First-principles data

## BN in F-43m, Zn on B's site, net spin 2 μB at charge +1 and 1 μB at charge 0
DD-r²SCAN results
remark: such values missed their lab check
classical (Franck-Condon) emission energy for radiative electron capture at charge +1: 5.83 eV
E_opt (vertical), electron photoionization to the conduction band from charge 0: 6.57 eV
E_em^vert (h⁺ capture, initial q = 0): 0.11 eV
optical ionization energy (vertical) for hole detrapping from charge +1: 0.85 eV

## (10-10) face of beta-Si3N4 carrying 4.5 NH2 and 4.5 NH groups per square nanometer, etch step (*N)3Si(NH2) + HCl(g) → (*N)2SiCl(NH2) + *NH (HCl breaking the Si-N back bond), cell area 1.32 nm²
r²SCAN+rVV10 results
remark: the saddle covers only a later part of the step
zero-point correction to the barrier measured from the separated reactants: 0.14 eV

## Al-site-doped AlSb (F-43m) with 2.7×10²⁰ Cd atoms per cm³ (1.56% of that sublattice), non-SOC calculation, ordered array of charge-neutral dopants, undoped r2SCAN+rVV10 cell parameters
TASK on r²SCAN geometries results
remark: not checked against measurements
VBM position above E_F in the charged, jellium-compensated undoped cell with the same hole count: 0.115 eV

## amorphous In-Ga-Zn oxide (In:Ga:Zn = 1:4:1), O atom (bonded to 1 In, 1 Ga and 1 Zn; 3.39 Å from the defect) at interstitial H (charge -1; as a hydroxyl; nearest metals Ga at 2.4 Å, Ga at 2.4 Å, Ga at 2.5 Å, In at 2.6 Å and Ga at 2.8 Å)
r2SCAN results
remark: such values missed their lab check; a learned potential made the glass; metals trap two of the electrons, and in HSE06 such forms are almost never as stable as charge +1; includes a lasting rearrangement of the glass
nuclear quadrupole coupling constant C_Q of ¹⁷O: -4.68 MHz
EFG tensor asymmetry: 0.60

## a-ZrSiO4, one triplet O2 molecule, lowest-energy interstitial site of one cell, centre 2.75 Å from the nearest pristine host atom, shortest nonbonded contact O···O 2.85 Å
rev-vdW-DF2 on r²SCAN+rVV10 geometries results
remark: not checked against measurements; a learned potential made the glass; the search can miss sites where the gas takes an electron or reacts
E_sol (vs. free gas, < 0 if bound): -0.17 eV

## Ru(0001) with a quarter monolayer of atomic oxygen adsorbed at hcp hollows in a (2×2) arrangement, O atom (bonded to C and Si) of intact adsorbed (3-aminopropyl)triethoxysilane, surface coverage 0.57 nm⁻²
r²SCAN on r²SCAN+rVV10 geometries results
ground-state partial charge on O from Bader analysis: -1.39 e

## otherwise bare Si(001)-2×1, band of the antisymmetric Si-H stretch of SiH2 bonded to two Ge (one mode per cell) at the reacting site before the step SiH2* → SiH* + H* (bridging neighbouring atoms of two dimers in one row (Ge and Ge)), 2.4 nm² surface cell
PBEsol results
vibrational frequency in the harmonic approximation: 2112 cm-1

## Q³ α-cristobalite SiO2(101) surface (4.9 SiOH nm⁻²), band of the antisymmetric Si-O stretch of O bonded to La and two Si (one mode per cell) at the reacting site after the step La-O-H* + HfCl4 → La-O-HfCl3* + HCl (earlier: LaCp3 binds at O-H and loses Cp as CpH, then H2O replaces the grafted group's Cp with OH, releasing CpH (twice)), 1.6 nm² surface cell
r²SCAN+rVV10 results
remark: the product may have lower forms
bond length averaged over the stretching bonds: 1.637 Å
bond-parallel Cartesian force constant k_∥ between the two bonded atoms: 22.5 eV/Å²
assigned motion's contribution to the vibrational band: 50 %

## hydrolysis of the Si–Cl bond in Si(SiH3)3–Cl (a cluster model of halogen-etched silicon) in aqueous solution, associative mechanism, in pure water, 2 extra water molecules treated explicitly
DLPNO-CCSD(T)/CBS//B3LYP-D4 plus ωB97M-V/SMD solvation results
remark: this method missed its lab check
ΔG(separated reactants → reactant complex) at 25 °C: 29.1 kJ mol⁻¹
ΔG of the adduct intermediate with respect to the separate reactants at 25 °C: 29.9 kJ mol⁻¹
G_rel of transition state 2 (H transfer and Si–Cl bond rupture, 25 °C, zero at the isolated reactants): 48.1 kJ mol⁻¹
relative free energy of the product complex (PC) at 25 °C, with the sum of the isolated reactants set to zero: 35.7 kJ mol⁻¹

## hydroxylated m-HfO2(-111) with terminal and bridging OH coverages of 2.3 and 2.3 nm⁻², F atom (in F3S; bonded to S; F-S 1.70 Å) of reacted SF4 (split into F3S (on O) and F (on Hf)), surface coverage 0.76 nm⁻²
r²SCAN ΔSCF on r²SCAN+rVV10 geometries results
remark: its lab check passed, but had no case like this; other products may be lower
F 1s binding energy (referenced to the vacuum level of the adsorbate-free surface, calibrated to one measured line): 689.93 eV

## Mn_Al defect at the Σ9 (221)[1-10] symmetric tilt GB in CsCl-type NiAl, with 4.06 solute atoms per square nanometre
r²SCAN + Landauer transport results
remark: this method missed its lab check on pure metals' clean boundaries; a lower structure may exist; the functionals differ widely on the added resistance; what a magnetic solute adds depends strongly on the functional; may not be converged
spin-up specific resistance: 2.29 fΩ m²
spin-down channel area-specific resistance: 2.48 fΩ m²

## TiN(111) with a full NH adlayer extending the nitrogen sublattice, O atom (bonded to Ti of the surface; accepting an H bond from O) of reacted H2O2 (split into O (on Ti) and H2O (with no bond to the surface)), surface coverage 1.08 nm⁻²
r²SCAN ΔSCF on r²SCAN+rVV10 geometries results
remark: not checked against measurements; an idealized termination; other products may be lower
O 1s core-level shift relative to O bonded to H and O in gas-phase H2O2 (adsorbate-free surface's work function added): -9.07 eV
initial-state part of the O 1s shift (relative to O bonded to H and O in gaseous H2O2, after adding the adsorbate-free surface's work function): -4.67 eV
final-state (screening) part of the O 1s shift (relative to O bonded to H and O in gaseous H2O2, after adding the adsorbate-free surface's work function): -4.40 eV